Q: What does DFT-PBEsol give for K4AuI2Cl in P2/m (remark: doubtful)?
A: The hole effective mass (harmonic mean over directions) is 1.204 m_0.